With r²SCAN, we obtain for a Ga atom (neighbours O at 1.83, 1.86 and 1.92 Å; H at 1.56 Å; nearest metal Zn at 2.85 Å; 1.56 Å from the defect) at interstitial H (charge -1; as H on metal; nearest metals Ga at 1.6 Å, Zn at 2.6 Å, Zn at 2.9 Å, Zn at 3.0 Å and Zn at 3.0 Å) in amorphous 1:1:4 indium-gallium-zinc oxide (remark: not checked against measurements; a learned potential made the glass; usually not the lowest form at this charge; without the cell's charged background, about 0.2 eV higher per unit of positive charge; with the core hole its sign may differ) an initial-state Ga 1s core-level shift (CLS) from the mean Ga binding energy in the defect-free film of 0.12 eV and an initial-state gallium 1s core-electron binding energy minus that of the same atom without the defect of -0.16 eV.

Calculations on a Ga atom (neighbours O at 1.82, 1.84, 1.87 and 1.88 Å; nearest metal Zn at 2.81 Å) in underdense amorphous InGaZnO4 of density 4.75 g/cm³ (melt-quench model no. 4, without defects) with r²SCAN (remark: not checked against measurements; a learned potential made the glass) yield an initial-state Ga 1s core-level shift (CLS) from the mean Ga binding energy in the defect-free film of -0.11 eV.

Calculations on a Ga atom (with a share of the trapped electrons; neighbours O at 1.86, 1.88 and 1.89 Å; nearest metal Ga at 2.56 Å; 1.65 Å from the defect) at an O vacancy (charge 0; the missing O was bonded to 4 Ga; nearest metals Ga at 1.3 Å, Ga at 1.6 Å, Ga at 2.3 Å, Ga at 2.3 Å and Ga at 3.4 Å) in amorphous In-Ga oxide (In:Ga = 1:5) with r²SCAN (remark: not checked against measurements; a learned potential made the glass; with the core hole its sign may differ) yield an initial-state Ga 1s core-level shift (CLS) from the mean Ga binding energy in the defect-free film of -0.08 eV and an initial-state gallium 1s core-electron binding energy minus that of the same atom without the defect of 0.11 eV.

Calculations on a Ga atom (bonded to 4 O; 3.84 Å from the defect) at an O vacancy holding one H (charge -1; as H on metal; the missing O was bonded to 1 Ga and 2 Zn; nearest metals Zn at 1.6 Å, Zn at 1.9 Å, Ga at 2.0 Å, Zn at 2.9 Å and Ga at 3.3 Å) in amorphous 1:1:2 indium-gallium-zinc oxide with r²SCAN (remark: not checked against measurements; a learned potential made the glass; it may ionize in a larger cell; metals trap two of the electrons, and in HSE06 such forms are almost never as stable as charge +1; without the cell's charged background, about 0.2 eV higher per unit of positive charge; with the core hole its sign may differ) yield an initial-state Ga 1s core-level shift (CLS) from the mean Ga binding energy in the defect-free film of 0.45 eV and an initial-state gallium 1s core-electron binding energy minus that of the same atom without the defect of 0.10 eV.

Calculations on a Ga atom (bonded to 6 O; to 5 O without the defect; 3.87 Å from the defect) at an O vacancy holding one H (charge +1; as H on metal; the missing O was bonded to 3 Ga; nearest metals Ga at 1.7 Å, Ga at 2.0 Å, Ga at 2.0 Å, Ga at 2.9 Å and Ga at 3.1 Å) in Ga2O3 in the amorphous state with r²SCAN (remark: not checked against measurements; a learned potential made the glass; without the cell's charged background, about 0.2 eV higher per unit of positive charge; with the core hole its sign may differ) yield an initial-state Ga 1s core-level shift (CLS) from the mean Ga binding energy in the defect-free film of -0.05 eV and an initial-state gallium 1s core-electron binding energy minus that of the same atom without the defect of 0.15 eV.

With r²SCAN, we obtain for a Ga atom (bonded to 4 O; 2.97 Å from the defect) at interstitial H (charge -1; as H on metal; nearest metals Ga at 1.5 Å, Zn at 2.5 Å, In at 2.5 Å, Ga at 3.0 Å and Zn at 3.4 Å) in amorphous 1:3:2 indium-gallium-zinc oxide (remark: not checked against measurements; a learned potential made the glass; usually not the lowest form at this charge; without the cell's charged background, about 0.2 eV higher per unit of positive charge; with the core hole its sign may differ) an initial-state Ga 1s core-level shift (CLS) from the mean Ga binding energy in the defect-free film of -0.06 eV and an initial-state gallium 1s core-electron binding energy minus that of the same atom without the defect of -0.14 eV.

With r²SCAN, we obtain for a Ga atom (bonded to 5 O; 3.81 Å from the defect) at an O vacancy holding one H (charge +1; as H on metal; the missing O was bonded to 1 In and 2 Ga; nearest metals Ga at 1.8 Å, In at 2.0 Å, Ga at 2.7 Å, Ga at 3.0 Å and In at 3.2 Å) in In-Ga-O in the amorphous phase (In:Ga at. ratio 1:1) (remark: not checked against measurements; a learned potential made the glass; without the cell's charged background, about 0.2 eV higher per unit of positive charge; with the core hole its sign may differ) an initial-state Ga 1s core-level shift (CLS) from the mean Ga binding energy in the defect-free film of -0.09 eV and an initial-state gallium 1s core-electron binding energy minus that of the same atom without the defect of -0.01 eV.

With r²SCAN, we obtain for a Ga atom (bonded to 4 O; 3.70 Å from the defect) at interstitial H (charge +1; as a hydroxyl; nearest metals Ga at 2.6 Å, Zn at 2.6 Å, Ga at 2.6 Å, Ga at 2.9 Å and Ga at 3.3 Å) in amorphous 2:3:1 indium-gallium-zinc oxide (remark: not checked against measurements; a learned potential made the glass; without the cell's charged background, about 0.2 eV higher per unit of positive charge; with the core hole its sign may differ) an initial-state Ga 1s core-level shift (CLS) from the mean Ga binding energy in the defect-free film of 0.22 eV and an initial-state gallium 1s core-electron binding energy minus that of the same atom without the defect of 0.08 eV.